DFT results

r2SCAN+rVV10 predicts that trigonal MgI2(0001) covered by rhombohedral Sb(0001) (remark: this method failed a lab check: work of separation) has a separation work of 0.224 J m-2.
r2SCAN+rVV10 with HSE06 band edges predicts that 1T'-MoTe2(001)/rhombohedral BaGeF6(11-20) (remark: this method failed a lab check: a barrier's change between two metals on one substrate) has a φBn of 2.66 eV and a φBp of 5.90 eV.
r2SCAN+rVV10 with HSE06 band edges gives Fm-3m BaS(100) on Fm-3m NaCl(100) a valence band discontinuity ΔEv (positive if higher in the film) of 3.06 eV and a conduction band discontinuity ΔEc (positive if higher in the film) of -0.561 eV.
r2SCAN+rVV10 gives monoclinic In2Ge2O7(110) covered by hexagonal Ti(10-10) a shortest nearest-neighbour distance across the interface of 1.84 angstrom and a potential step due to the interface dipole of -0.783 eV.
r2SCAN+rVV10 predicts that HfSiO4(101) (zircon structure) covered by Ni(001) (remark: this method failed a lab check: a work of adhesion's change between two substrates) has an ideal work of separation (W_sep) of 1.57 J m-2, an effective work of adhesion min(W_sep, 2γ_metal) of 1.57 J m-2 and a Young contact angle θY of 117 deg.
a dielectric-dependent hybrid with spin–orbit coupling predicts that PbTiO3/NaTa0.5Sb0.5O3 on LaAl0.5Ga0.5O3(001) (remark: this method failed a lab check: barrier for electrons) has a conduction band discontinuity ΔEc (positive if higher in the second layer) of 1.24 eV.
r2SCAN+rVV10 gives F-43m ZnS(110) on Pna21 ZnGeN2(010), fit 2 a separation work of 0.892 J m-2, a shortest nearest-neighbour distance across the interface of 1.97 angstrom and a potential step due to the interface dipole of 0.455 eV.
DFT (r2SCAN) gives tetragonal Hf2OsZn (P4/mmm) an interfacial work of adhesion to the α-alumina (0001) surface, computed with r2SCAN of 1.30 J m-2 and a Wad/W_coh on α-Al2O3(0001) (r2SCAN) of 0.33.
r2SCAN+rVV10 with HSE06 band edges predicts that R-3c AlF3(01-12) on P63mc ZnO(10-10) has a valence band discontinuity ΔEv (positive if higher in the film) of -4.75 eV and a conduction band discontinuity ΔEc (positive if higher in the film) of 3.47 eV.
r2SCAN+rVV10 gives monoclinic InGa3N4(010) [wurtzite (11-20)] covered by cubic KMgF3(100) a separation work of 1.35 J m-2, a shortest nearest-neighbour distance across the interface of 2.08 angstrom and a potential step due to the interface dipole of -0.391 eV.
r2SCAN+rVV10 with HSE06 band edges gives ScPO4(100) (zircon structure) covered by Ir(001) a φBn of 2.84 eV.
HSE06 with spin–orbit coupling gives a Ge1−xSnx (x = 0.125)/Si1−xGex (x = 0.6875) heterostructure, (001) orientation, at the in-plane lattice constant of Si0.59Ge0.41 a valence band discontinuity ΔEv (positive if higher in the first layer) of 0.585 eV and a theoretical band gap of the second layer of 0.847 eV.